Within r2SCAN+rVV10, tetragonal Rh₁₄FeCr (space group P4/mmm) (remark: doubtful) is found to have a density of states N(E) averaged over approximately E_F ± 0.4 eV of 1.155 states/eV per atom, a degree of spin polarisation around E_F of 6.87 % and a max. atomic spin moment m_s of 3.420 μ_B. hexagonal Ga₅InSr₃Ba₂ (space group P6̄m2) was studied in r2SCAN+SOC, where its density of states N(E) averaged over approximately E_F ± 0.4 eV equals 0.579 states/eV per atom. Within optPBE-vdW, V5Al2C3 (space group R-3m) is found to have a density of states N(E) averaged over approximately E_F ± 0.4 eV of 0.527 states/eV per atom. trigonal AlZr₃CN (space group P3̄m1) was studied in optB88-vdW, where its density of states N(E) averaged over approximately E_F ± 0.4 eV equals 0.392 states/eV per atom.